Q: What does DFT-LDA give for a (11-20) slab of hexagonal AgCu2Sn in P-6m2 (4.1 Å film)?
A: The density of states within about 0.2 eV of the Fermi level is 0.354 states/eV per atom.